DFT results

Within DFT-PBEsol, lithium metaniobate (No. 14) (+1% axial strain in the [010] direction) is found to have a largest Li–ligand distance in the first coordination shell of 2.239 angstrom and a ⟨ε⊥⟩ of -0.403 %.